DFT results

formula & case & functional & remark & mean energy of the minority-spin In s level in the conduction band (above the valence band edge) [eV] & bottom of the minority-spin In s level in the conduction band (above the valence band edge) [eV] & top of the minority-spin In s level in the conduction band (above the valence band edge) [eV] & filling of the minority-spin In s level in the conduction band [%] & share on In of the minority-spin In s level in the conduction band [%] \\
\hline
bulk ZnSe (F-43m) in which In substitutes for 6.25% of the Zn (N_In = 1.4×10²¹ cm⁻³) & periodic neutral impurities, r2SCAN lattice of the undoped host, spin-orbit coupling neglected & LAK on r2SCAN geometries & not checked against measurements; its carriers are neither clearly free nor bound & 3.07 & 2.88 & 3.14 & 0.0 & 42 \\